DFT results

When monoclinic CoNiO2 (P2/m) (-1% (010) biaxial strain) is calculated with DFT (PBE), the atomic volume is 9.3 Å3/atom.
When orthorhombic Pt4Pd2GeSi2 (Immm) is calculated with DFT (PBEsol), the atomic volume is 15.6 Å3/atom.
When monoclinic Sn3SiO8 (C2/m) is calculated with rigid-ion Morse (force field), the atomic volume is 11.0 Å3/atom.
When WC-type NbN (P-6m2) (at p = 9 GPa) is calculated with r2SCAN meta-GGA, the relative volume change is -2.558 %.